Computed values

When Fe2GeO4 (Fd-3m) is measured, the optical gap is 2.3 eV (spinel, single crystal, approximate, optical absorption edge). We ran G₀W₀@r2SCAN+U on Fe2GeO4 (Fd-3m) (start: r²SCAN+U) and found that its G0W0(r2SCAN+U) quasiparticle gap is 1.97 eV, its smallest direct QP gap between same-spin bands from one-shot GW on r2SCAN+U is 2.00 eV, its conduction band edge spin splitting (G0W0 on r2SCAN+U) is 0.00 eV and its valence band edge spin splitting (G0W0 on r2SCAN+U) is 0.00 eV.